Computed values

Calculations on Li4Ge (P213) with r²SCAN yield a mean Bader basin volume V_Bader of Li of 4.1 Å³ and a mean Bader basin volume V_Bader of Ge of 64.4 Å³.
With r²SCAN+rVV10, we obtain for triclinic C4H6CdClN2O4P (P-1, No. 2) a mean Bader basin volume V_Bader of Cl of 28.3 Å³.
With r²SCAN, we obtain for tetragonal Sc2IrGa8 (P4/mmm, No. 123) an elastic tensor component C11 of 172 GPa, an elastic tensor component C12 of 42.3 GPa, an elastic tensor component C13 of 67.1 GPa, an elastic tensor component C33 of 172 GPa, an elastic tensor component C44 of 41.3 GPa and an elastic tensor component C66 of 27.4 GPa.
With r²SCAN, we obtain for SrGaF6 (Fm-3m) a 4s orbital population per Ga atom (occupied states) of 0.4, a band center ε_4s − E_F of occupied Ga states of -4.54 eV, a 4p orbital population per Ga atom (occupied states) of 0.5, a band center ε_4p − E_F of occupied Ga states of -2.60 eV, a 2p orbital population per F atom (occupied states) of 5.6 and a band center ε_2p − E_F of occupied F states of -1.19 eV.
Calculations on trigonal CsLiThF6 (P312, No. 149) with r²SCAN yield a minimum lithium–fluorine bond distance d_min of 2.08 Å, a minimum thorium–fluorine bond distance d_min of 2.23 Å and a minimum cesium–fluorine bond distance d_min of 3.02 Å.
Calculations on Sc4PtZnGa2 (R-3m) with r²SCAN yield a Zn-site V_zz of -0.72 ×10²¹ V/m², an asymmetry parameter of the electric field gradient at Zn of 0.00, an absolute value of the nuclear quadrupole coupling constant of zinc of 2.13 MHz, a maximum zinc nuclear quadrupole resonance (NQR) frequency of 0.639 MHz, a Ga-site V_zz of 0.13 ×10²¹ V/m² and an asymmetry parameter of the electric field gradient at Ga of 0.00.
With r²SCAN+U+rVV10, we obtain for Mn5VO12 (C2/m) a V-site V_zz of 7.69 ×10²¹ V/m², an asymmetry parameter of the electric field gradient at V of 0.02, an absolute value of the nuclear quadrupole coupling constant of vanadium of 9.67 MHz and a maximum vanadium nuclear quadrupole resonance (NQR) frequency of 2.07 MHz.
Calculations on Sr3Ni4Ge4 (I-43m) with r²SCAN yield a formation energy of -0.5 eV per atom.
With r²SCAN, we obtain for trigonal YbMn2As2 (P-3m1, No. 164) a band center ε_4s − E_F of occupied As states of -11.74 eV, a 4p orbital population per As atom (occupied states) of 4.2 and a band center ε_4p − E_F of occupied As states of -3.62 eV.
With r²SCAN+rVV10, we obtain for tetragonal Rb2TcI2Cl4 (I4/mmm, No. 139) a net spin moment of 0.0 μ_B/atom.
With r²SCAN, we obtain for rhombohedral Gd3BiSn4O14 (R-3m, No. 166) a magnitude of the Gd spin magnetic moment with spin-orbit coupling of 6.82 μ_B and a total spin mag. moment incl. SO coupling of 6.97 μB per formula unit.
Calculations on hexagonal YPt2In3 (P6/mmm, No. 191) with r²SCAN yield a N_4d(E_F) of Y in states/(eV·Y atom) of 0.61, a N_5d(E_F) of Pt in states/(eV·Pt atom) of 0.26, a N_5s(E_F) of In in states/(eV·In atom) of 0.033 and a N_5p(E_F) of In in states/(eV·In atom) of 0.28.